{"compound": "surface step cyclo[CH(SiH)CHCHCHCH]* → (Cp)* + SiH* on the Si-terminated C54-TiSi2(111) surface", "method": "rev-vdW-DF2", "remark": "not checked against measurements; the surface itself rearranges", "reaction energy (each species adsorbed separately) [eV]": -0.13}
{"compound": "reaction HI* + O* → OH* + I* on Al-terminated θ-CuAl2(001)", "method": "RPBE//rev-vdW-DF2", "remark": "not checked against measurements", "reaction energy (each species adsorbed separately) [eV]": -0.73}
{"compound": "*NH2 → *NH + *H over Co(0001)", "method": "rev-vdW-DF2", "remark": "not checked against measurements", "reaction energy (each species adsorbed separately) [eV]": -0.47}
{"compound": "amorphous SiO2 with one OH group per six Si atoms (Si36O75H6 model)", "system": "reaction Si-OH + HCl → Si-Cl + H2O of one molecule with one Si-OH bond, one bond selected for low product energy, r = 1.62 Å, CN(attacked Si) = 4 O, CN(leaving O) = 1 H + 1 Si, angle at the leaving atom 124°", "method": "rev-vdW-DF2 on r2SCAN+rVV10 geometries", "remark": "the same calculation in r2SCAN+rVV10 missed its lab check on reaction energies; the glass is a bond-switching model", "reaction energy (from the free gas and the empty glass, with the by-product removed to the gas, negative if favourable) [eV]": 0.11}
{"compound": "SiCO glass without hydrogen (carbon content 9 at.%, represented by Si42C10O64)", "system": "reaction Si-O + H2 → Si-H + H-O of one molecule with one Si-O bond, attack on Si bonded to 4 O, cleaving one typical 1.61 Å bond to O that bridges 2 Si at 121°", "method": "r2SCAN+rVV10", "remark": "this method missed its lab check on reaction energies; the glass is a bond-switching model; the attacked bond doesn't fully break", "reaction energy (from the free gas and the empty glass, negative if favourable) [eV]": 1.64}
{"compound": "surface dissociation step CH3CH(CH3)CH3* + * → CH3C(CH3)CH3* + H* on Hf/N-terminated HfN(100)", "method": "rev-vdW-DF2", "remark": "not checked against measurements; the program warned about an electronic state", "reaction energy (each species adsorbed separately) [eV]": -0.11}
{"compound": "alpha-cristobalite SiO2 (101) surface, single silanol coverage 4.9 /nm²", "system": "reaction O-H* + HfCp(NMe2)3 → O-Hf(NMe2)3* + CpH (first ligand exchange), 1.63 nm² simulation cell", "method": "RPBE//r2SCAN+rVV10", "remark": "not checked against measurements; other bonds change too", "reaction energy (from the separated reactants to the separated products) [eV]": -1.12, "reaction energy (from the separated reactants to the adsorbed products, before desorption) [eV]": 0.01}
{"compound": "reaction Al(CH3)* → Al* + CH3* on Al-terminated Al3Ti(110)", "method": "rev-vdW-DF2", "remark": "this method puts whole depositions too far uphill", "reaction energy (each species adsorbed separately) [eV]": 0.54}